Computed values

SrInGe4N7 in P63mc, (0001) surface by r2SCAN (remark: may be polar) -> surface energy 1.56 J/m²
Ta<sub>16</sub>S<sub>33</sub> in R3m, rhombohedral, (0001) slab by r²SCAN+rVV10 -> surface energy 0.14 J/m²
Gd<sub>2</sub>Th<sub>2</sub>UO<sub>10</sub> in R-3m, rhombohedral, (0001) slab by r2SCAN -> surface energy 0.91 J/m²
pyrochlore cadmium pyrotantalate, (331) slab by r²SCAN+U -> surface energy 1.41 J/m²
Ge5NbOF15 in P1, (10-3) surface by r²SCAN+rVV10 (remark: perhaps lowered by a distortion) -> surface energy 0.29 J/m²
Ag2BiF5 in Pnma, (001) surface by r2SCAN -> surface energy 0.32 J/m²
AgHgI<sub>2</sub> in P-1, triclinic, (01-1) slab by r²SCAN+rVV10 -> surface energy 0.25 J/m²
Tl<sub>2</sub>CuVSe<sub>4</sub> in C2, monoclinic, (001) slab by r²SCAN+rVV10 -> surface energy 0.22 J/m²
Sm<sub>3</sub>Ru<sub>4</sub>Ge<sub>13</sub> in Pm-3n, cubic, (100) slab by r2SCAN -> surface energy 1.21 J/m²
MgSi<sub>2</sub>O<sub>5</sub> in Pbcn, orthorhombic, (010) slab by r2SCAN -> surface energy 0.79 J/m²
Zr2Rh2N in P-3m1, (01-11) surface by r2SCAN -> surface energy 1.34 J/m²
SbTe<sub>5</sub> in P2/m, monoclinic, (102) slab by r²SCAN+rVV10 (remark: perhaps lowered by a distortion) -> surface energy 0.33 J/m²
Mg2FeIr2 in P4/nmm, (001) surface by r2SCAN -> surface energy 0.54 J/m²
SrBeI<sub>4</sub> in P2<sub>1</sub>/c, monoclinic, (011) slab by r²SCAN+rVV10 -> surface energy 0.16 J/m²
PaAl<sub>3</sub> in Pm-3m, cubic, (221) slab by r2SCAN -> surface energy 1.46 J/m²
LaCrTeO<sub>6</sub> in P-31c, trigonal, (10-13) slab by r2SCAN (remark: may be polar) -> surface energy 1.17 J/m²